At the r2SCAN meta-GGA level, the (0001) face of hexagonal CaY2Ga6 [P6/mmm] shows a specific surface energy of 1.4 J/m2.

At the r²SCAN+rVV10 level, the (111) face of cubic Sr2AuSb [Fm-3m] (remark: may be polar) shows a specific surface energy of 0.7 J/m2.

According to r2SCAN meta-GGA, the (041) face of monoclinic Ba2MgO3 [C2/c] has a specific surface energy of 0.7 J/m2.

At the r2SCAN meta-GGA level, the (001) face of orthorhombic Re2FeSi [Imm2] shows a specific surface energy of 2.5 J/m2.

According to r2SCAN meta-GGA, the (201) surface of ScRhAl [Pnma] has a specific surface energy of 1.7 J/m2.

According to r²SCAN+rVV10, the (10-13) face of trigonal Sc2CoAgSn2 [P3m1] has a specific surface energy of 1.4 J/m2.

According to r2SCAN meta-GGA, the (101) surface of Hf2CuSi4 [Cmcm] has a specific surface energy of 1.9 J/m2.

At the r²SCAN+rVV10 level, the (100) face of monoclinic Cu2HgIn2S5 [Cm] shows a specific surface energy of 0.7 J/m2.

According to r2SCAN meta-GGA, the (101) face of tetragonal Mg4Ga8TiSn3N16 [I-4m2] (remark: may be polar) has a specific surface energy of 2.2 J/m2.

At the r2SCAN meta-GGA level, the (103) face of T′-phase lanthanum copper oxide shows a specific surface energy of 0.9 J/m2.

At the r2SCAN meta-GGA level, the (021) face of orthorhombic TbY2Pd [Pnma] shows a specific surface energy of 1.1 J/m2.

According to r2SCAN meta-GGA, the (21-31) surface of GdNi2Al3 [P6/mmm] has a specific surface energy of 1.7 J/m2.